Computed values

* tungsten diarsenide [C2/m]: r²SCAN bare Drude plasma energy 3.08 eV, smallest principal Drude plasma energy ħω_p 2.24 eV, fraction of incident sunlight absorbed by an opaque specimen 53 %, fraction of daylight transmitted by a 10-nm-thick film 25 %, bandwidth of hyperbolic dispersion 0.00 eV, mean interband ε″ (800–2500 nm) 20
* Ba$_{3}$YRh$_{2}$O$_{9}$ [P-3m1]: r²SCAN ratio of bulk to shear moduli (K/G) 2.02, longitudinal elastic wave velocity (v$_{l}$) 6.11 km s⁻¹, sound velocity v$_{T}$ (shear mode) 3.34 km s⁻¹, mean acoustic wave velocity 3.72 km s⁻¹, characteristic Debye temperature Θ 461 K, minimum lattice thermal conductivity 1.2 W/m-K